First-principles data

With r²SCAN, we obtain for an ordered alloy with boron at a site fraction x = 1/8 on the aluminum sublattice of AlN [P6₃mc] (B4 parent lattice, cell formula Al₇BN₈, cell symmetry P3m1, total charge 0, shear plane (101̄0), shear direction [1̄21̄0], all other stresses zero) (remark: the structure may change to another form before the highest stress) a change in volume when sheared to 16.5% strain of 1.9 %, a change in volume when sheared to 20% strain of 1.6 % and a change in volume when sheared to 23.5% strain of 0.8 %.
With r²SCAN, we obtain for N on O's site next to Si on Al's site in alpha-Al2O3 [R-3c] (in its lowest form at each charge) (remark: the supercell may bias an open shell's anisotropy; not checked against measurements) a formation energy shift per percent of tensile biaxial (001) strain, q = +1, at E_F = E_V of 85 meV/%, a lowest slope of formation energy vs. tensile strain among defect orientations, uniaxial stress along [100], charge +1, Fermi level at the valence band maximum of 14 meV/% and a max. dE_f/dε over orientations (uniaxial stress ∥ [100], tensile ε > 0, q = +1, E_F = E_VBM) of 44 meV/%.